| Formula | System | Functional | Remark | Result |
|---|---|---|---|---|
| amorphous Ga-Zn oxide (Ga:Zn = 5:1) | O atom (bonded to 3 Ga; 3.41 Å from the defect) at an O vacancy (charge 0; the missing O was bonded to 3 Ga; nearest metals Ga at 1.5 Å, Ga at 1.6 Å, Ga at 2.8 Å, Ga at 3.1 Å and Ga at 3.7 Å) | HSE06 on r²SCAN geometries | such values missed their lab check; a learned potential made the glass | electric quadrupole coupling constant C_Q of the O-17 nucleus 4.99 MHz |
| a-Ga-Zn-O (cation ratio Ga:Zn = 1:1) | O atom (bonded to 1 Ga and 2 Zn; 3.55 Å from the defect) at interstitial H (charge +1; as a hydroxyl; nearest metals Ga at 2.4 Å, Zn at 2.6 Å, Ga at 2.7 Å, Zn at 2.9 Å and Ga at 3.1 Å) | HSE06 on r²SCAN geometries | such values missed their lab check; a learned potential made the glass | electric quadrupole coupling constant C_Q of the O-17 nucleus 2.65 MHz |
| amorphous mixed oxide of indium, gallium and zinc in the atomic proportions 2:3:1 | O atom (bonded to 3 In and 1 Ga; to 2 In and 1 Ga without the defect; 3.88 Å from the defect) at an O vacancy (charge +2; the missing O was bonded to 2 In, 1 Ga and 1 Zn; nearest metals In at 2.1 Å, Ga at 2.2 Å, In at 2.3 Å, Zn at 2.6 Å and In at 3.2 Å) | r2SCAN | such values missed their lab check; a learned potential made the glass; the sign means little, as η is near 1 | electric quadrupole coupling constant C_Q of the O-17 nucleus -4.05 MHz; electric field gradient asymmetry parameter 0.91 |
| amorphous Ga2O3 | O atom (bonded to 3 Ga; 3.43 Å from the defect) at an O vacancy (charge 0; the missing O was bonded to 3 Ga; nearest metals Ga at 1.4 Å, Ga at 1.5 Å, Ga at 2.8 Å, Ga at 3.2 Å and Ga at 3.3 Å) | LAK on r²SCAN geometries | such values missed their lab check; a learned potential made the glass | electric quadrupole coupling constant C_Q of the O-17 nucleus 5.27 MHz |
| a-In-Zn-O (cation ratio In:Zn = 1:3) | O atom (bonded to 2 In and 2 Zn; 2.82 Å from the defect) at an O vacancy with one H 3.4 Å away (charge -1; as H on metal; the missing O was bonded to 3 In and 1 Zn; the metals nearest to the vacant site are In at 1.7 Å, Zn at 2.0 Å, Zn at 2.2 Å, Zn at 2.7 Å and Zn at 3.0 Å) | HSE06 on r²SCAN geometries | such values missed their lab check; a learned potential made the glass; it may ionize in a larger cell; metals trap two of the electrons, and in HSE06 such forms are almost never as stable as charge +1 | electric quadrupole coupling constant C_Q of the O-17 nucleus 1.98 MHz |
| amorphous mixed oxide of indium, gallium and zinc in the atomic proportions 5:1:6 | O atom (bonded to 1 Ga and 2 Zn at 1.81 to 1.94 Å), defect-free, quenched sample 6 | r²SCAN with semicore states | such values missed their lab check; a learned potential made the glass | electric quadrupole coupling constant C_Q of the O-17 nucleus 3.92 MHz |
| amorphous mixed oxide of indium, gallium and zinc in the atomic proportions 1:1:4 | O atom (bonded to 1 In and 3 Zn; 2.78 Å from the defect) at an O vacancy (charge +2; the missing O was bonded to 1 In and 3 Zn; nearest metals Zn at 1.8 Å, Zn at 2.0 Å, Zn at 2.2 Å, In at 2.4 Å and Ga at 3.5 Å) | HSE06 on r²SCAN geometries | such values missed their lab check; a learned potential made the glass | electric quadrupole coupling constant C_Q of the O-17 nucleus 3.82 MHz |
| amorphous In-Ga-Zn oxide (In:Ga:Zn = 1:3:2) | O atom (bonded to 1 In and 2 Ga; 2.79 Å from the defect) at an O vacancy holding one H (charge -1; as H on metal; the missing O was bonded to 2 Ga and 2 Zn; nearest metals Ga at 1.8 Å, Zn at 2.2 Å, Ga at 2.4 Å, Zn at 3.3 Å and Ga at 3.6 Å) | LAK on r²SCAN geometries | such values missed their lab check; a learned potential made the glass; metals trap two of the electrons, and in HSE06 such forms are almost never as stable as charge +1 | electric quadrupole coupling constant C_Q of the O-17 nucleus 4.48 MHz |
| amorphous In-Zn oxide (In:Zn = 1:5) | O atom (bonded to 4 Zn; 3.14 Å from the defect) at an O vacancy (charge +2; the missing O was bonded to 2 In and 2 Zn; nearest metals In at 2.4 Å, In at 2.5 Å, Zn at 2.6 Å, Zn at 2.6 Å and Zn at 3.4 Å) | LAK on r²SCAN geometries | such values missed their lab check; a learned potential made the glass | electric quadrupole coupling constant C_Q of the O-17 nucleus -2.23 MHz |
| amorphous InGaZnO4 of low density (4.75 g/cm³) | O atom (bonded to 1 In and 2 Ga; 2.80 Å from the defect) at two interstitial H from a split H2 (charge 0; as one H on metal and a hydroxyl; the metals nearest to either H are Zn at 1.9 Å, In at 1.9 Å, Ga at 2.4 Å, In at 2.5 Å and Zn at 3.2 Å) | HSE06 on r²SCAN geometries | such values missed their lab check; a learned potential made the glass | electric quadrupole coupling constant C_Q of the O-17 nucleus 5.17 MHz |
| amorphous mixed oxide of indium, gallium and zinc in the atomic proportions 2:1:1 | O atom (bonded to 1 Ga and 3 Zn at 1.90 to 2.32 Å), defect-free, quenched sample 8 | r²SCAN with semicore states | such values missed their lab check; a learned potential made the glass | electric quadrupole coupling constant C_Q of the O-17 nucleus 2.10 MHz |
| amorphous mixed oxide of indium, gallium and zinc in the atomic proportions 2:1:3 | O atom (bonded to 2 Ga and 1 Zn; 3.30 Å from the defect) at interstitial H (charge +1; as a hydroxyl; nearest metals Zn at 2.6 Å, Ga at 2.8 Å, In at 2.8 Å, In at 2.8 Å and Ga at 2.9 Å) | LAK on r²SCAN geometries | such values missed their lab check; a learned potential made the glass; includes a lasting rearrangement of the glass | electric quadrupole coupling constant C_Q of the O-17 nucleus 3.71 MHz |